With r2SCAN, we obtain for rhombohedral CoRu3GeSi3 in #146 a total magnetic moment per atom of 0.14 μ_B/atom. With PBEsol, we obtain for a (10-10) film of MgIn2As2 (roughly 10 angstroms thick, using the ordered phase's crystallographic axes) a unit cell dimension a of 4.057 Å, a b of 17.20 Å, an average nearest-neighbor distance of 2.694 Å and a vertical distance between the top and bottom atoms of 10.72 Å. Calculations on a substitutional arsenic impurity at the silicon site (next to 3 Ge, 3 Mo, 2 Si and 2 Ta) in monoclinic TaMo3Ge4Si4 in #6 (substitution level 1/8) with r2SCAN yield a near-Fermi-level density of states (DOS, window half-width ≈ 0.4 eV) of 0.162 states/eV per atom. Calculations on the (110) facet of tetragonal MgMo4Ir5 in #123 (thickness t = 7.8 Å) with PBEsol (remark: doubtful) yield a near-Fermi-level density of states (DOS, window half-width ≈ 0.2 eV) of 0.907 states/eV per atom. With PBEsol, we obtain for a substitutional cadmium impurity at the tungsten site in inverse trirutile WV2O6 (substitution level 1/4) a near-Fermi-level density of states (DOS, window half-width ≈ 0.4 eV) of 0.494 states/eV per atom, a spin polarisation of the electronic states near the Fermi level of 65.44 %, a net magnetic moment of the simulation cell (spin only) of 11.94 Bohr magnetons and a maximum site-projected spin moment of 1.258 Bohr magnetons. Calculations on Cd substituting for Sn in Ni2SnAs in Pmmn (1 in 8) with r2SCAN yield a unit cell dimension a of 3.748 Å, a b of 5.041 Å, a lattice constant c of 6.515 Å, a ⟨d⟩ from the doped site to its 6 NNs of 2.692 Å and a lattice volume change on a per-atom basis of -0.130 %. Calculations on the (100) facet of tetragonal Sr2Fe2OSe2F2 in #139 (thickness t = 8.0 Å) with PBEsol yield an average nearest-neighbor distance of 2.286 Å, a film thickness t from the outermost nuclear positions of 6.530 Å and a shortest interatomic distance of 1.915 Å. Calculations on a substitutional tin impurity at the arsenic site (9-fold site) in hexagonal CaRh6As4 in #187 (substitution level 1/12) with SG4 yield a near-Fermi-level density of states (DOS, window half-width ≈ 0.4 eV) of 0.493 states/eV per atom. Calculations on tetragonal ordered CdS0.2Se0.8 in #82 with vdW-DF2 (remark: doubtful: it includes the strain energy of another functional's geometry) yield a formation energy per atom of -0.67 eV per atom. With r2SCAN, we obtain for neutral antisite chlorine on the gold sublattice in tetragonal Rb2CuAuCl6 in #139 (cell size N_atoms = 40) (remark: doubtful) a calculated electronic gap between occupied and empty levels of 0.000 eV. Calculations on a substitutional silicon impurity at the aluminum site in rhombohedral Sr2PdZnAl6 in #148 (substitution level 1/24) with PBEsol yield an energy of substitution of 0.27 eV. With PBEsol, we obtain for a (110) film of Ru3PtGeSi3 (approximately 11 Å thick, with V on the outermost Si sites) an average nearest-neighbor distance of 2.451 Å, a vertical distance between the top and bottom atoms of 9.171 Å and a nearest-neighbour distance from a substitution site to the rest of the slab of 2.496 Å. With LDA, we obtain for a sheet of ZrSnTeS3 a calculated band gap Eg of 0.00 eV. With r2SCAN+SOC, we obtain for the (001) facet of monoclinic Pt5P2 in #15 (thickness t = 7.3 Å) a work function φ of 5.17 eV. With r2SCAN+rVV10, we obtain for the (010) facet of orthorhombic Pb4SnSe2Te3 in #44 (thickness t = 9.5 Å) (remark: doubtful: it includes the strain energy of another functional's geometry) a surface formation energy of 0.34 J/m^2. Calculations on β-Co2As2O7 in #12 with HSE06 yield a maximum site-projected spin moment of 2.734 Bohr magnetons. With LDA, we obtain for Ca substituting for K (12-fold site) in K4Ru2OCl10 in I4/mmm (25% Ca) a net magnetic moment of the simulation cell (spin only) of 1 Bohr magnetons and a maximum site-projected spin moment of 0.327 Bohr magnetons. With r2SCAN, we obtain for a substitutional silver impurity at the magnesium site (site 3 of 4) in monoclinic Mg4Pd5Sn6 in #8 (substitution level 1/12) a unit cell dimension a of 7.733 Å, a b of 4.474 Å, a lattice constant c of 18.50 Å, a ⟨d⟩ from the doped site to its 4 NNs of 2.766 Å and a lattice volume change on a per-atom basis of -0.122 %. With HSE06, we obtain for the (10-10) surface of V2W in P-3m1 (14.7 Å film) a near-Fermi-level density of states (DOS, window half-width ≈ 0.2 eV) of 0.874 states/eV per atom. With PBEsol, we obtain for the (100) facet of tetragonal UAsS in #129 (thickness t = 3.8 Å) a surface formation energy of 1.13 J/m^2. With PBEsol, we obtain for the (100) facet of tetragonal MgLu2Ge2 in #127 (thickness t = 14.1 Å) a work function φ of 3.27 eV. Calculations on SrAu2AgZn2 in P-3m1 with HSE06 (remark: doubtful: it includes the strain energy of another functional's geometry) yield a formation energy per atom of -0.40 eV per atom. With PBEsol, we obtain for a substitutional chlorine impurity at the sulfur site (site 2 of 3) in trigonal Hf3Sn2S3Se7 in #156 (substitution level 1/9) (remark: doubtful: it includes the strain energy of another functional's geometry) an energy of substitution of 0.11 eV. Calculations on tetragonal NbW3Si8 in #123 with PBEsol yield a near-Fermi-level density of states (DOS, window half-width ≈ 0.4 eV) of 0.203 states/eV per atom.